* KAuC$_2$N$_2$ in R-3, #148, Ba$_{K}$ (site 1 of 2), sublattice concentration 1/6: PBEsol (remark: doubtful: the moment doesn't fit the electron count, so bands are partly filled on this k-mesh) total spin moment per cell 0.548 μ_B, highest spin moment of any atom 0.033 μ_B
* Heusler Co$_2$ZnGe: PBE average DOS within approximately ±0.2 eV of the Fermi level 0.654 states/eV per atom, Fermi velocity averaged over the Fermi surface 2.564 10⁵ m/s